First-principles data

interstitial C near the interface of SiO2 on 4H-SiC(1-100), 0.1 Å into the amorphous SiO2 from interface 1, bonded to 1 C + 1 O + 1 Si at charge +2, bonded to 1 C + 3 Si at charge -2 by hybrid DFT (HSE06) (remark: one site in one model; shallow levels aren't counted; includes a wider rearrangement of the stack) → stable charge state q at E_F = E_V (4H-SiC) 2 e, lowest-formation-energy charge state at the 4H-SiC conduction band minimum -1 e